1. single W adatom on Ga-substituted Cu(111) (Ga in 1/4 of the top layer): r²SCAN+rVV10 (remark: functionals disagree on its spin; the added element's arrangement is assumed) distance to the nearest Cu atom (at its lowest site) 2.45 Å, height above the clean surface's outermost atom (at its lowest site) 1.76 Å, Bader charge (at its lowest site) 0.25 e, magnitude of its Hirshfeld spin moment (at its lowest site) 3.46 μB